DFT results

compound & symmetry & case & functional & remark & result \\
\hline
InGaSe2 & P-6m2 & S substituting for Se (site 2 of 4), 1 in 24 & HSE06+D3(BJ) & - & substitution energy -0.20 eV \\
Mg5Ni & P-62m & point defect Sn_Mg (next to 10 Mg and 2 Ni), 1 in every 30 substituted & r2SCAN & doubtful & substitution energy -0.57 eV \\
TiV2Pt9 & P4/mmm & Ta substituting for V, 1 in 8 & r2SCAN & - & substitution energy -0.91 eV \\
IrCo7Ni2 & C2/m & (100) surface, 18.7 Å film & r2SCAN & - & calculated band gap 0.00 eV \\
Pt3Ag2(0 0 1) surface & I4/mmm & 10.1 Å thick & r2SCAN+SOC & - & electron work function 4.36 eV \\
LaH2Cl & - & point defect V_Cl[0] in a sheet, vs. pure elements, 72 atoms/cell & r2SCAN & - & defect formation energy 4.42 eV \\
Ca4GeS5 & I4 & (100) surface, 13.3 Å film & r2SCAN & - & E_vac − E_CBM 1.98 eV \\
W3Mo5 & P4mm & point defect W_Mo[0] (site 1 of 4), 32-site supercell & optPBE-vdW & - & density of states within about 0.4 eV of the Fermi energy 0.623 states/eV per atom \\